{"compound": "[MoOCl2(OH)3]²⁻(aq)", "system": "distorted octahedral, doublet", "method": "ωB97M-V/SMD//B3LYP-D4 with no outer waters", "intrinsic atomic orbital partial charge on molybdenum [e]": 1.66, "mean partial charge per chlorine ligand in the intrinsic atomic orbital basis [e]": -0.71, "average OH ligand charge (IAO) [e]": -0.53, "IAO atomic charge of the oxido ligand [e]": -0.67, "IAO charge on the most positive H [e]": 0.384, "spin population at the Mo center": 1.00}